{"formula": "a shorted capacitor of wurtzite GaN (0001) between NbO2-ended SrNbO3(001) electrodes", "case": "8 cation planes thick, cubic perovskite SrNbO3 strained to fit the film, single domain, at the interface that the polarization points toward", "xc": "r2SCAN+rVV10", "remark": "not checked against measurements; an interface reacted; the film reconstructed here", "N_contacts/A for N(film)–Nb(electrode) [per nm²]": 2.5, "shortest contact distance between film N and electrode Nb atoms [Å]": 1.80, "average N(film)–Nb(electrode) contact distance [Å]": 1.88, "N_contacts/A for Ga(film)–Nb(electrode) [per nm²]": 8.9, "shortest contact distance between film Ga and electrode Nb atoms [Å]": 2.69, "average Ga(film)–Nb(electrode) contact distance [Å]": 2.96}
{"formula": "CHCC on Hf/N-terminated HfN(100)", "xc": "rev-vdW-DF2", "remark": "this method missed its lab check", "reaction energy of formation from gaseous CH4 and gaseous H2 [eV]": 4.61}